Computed values

## Zn₂NaCsP₂ [P4mm]
HSE06 results
computed band gap: 1.19 eV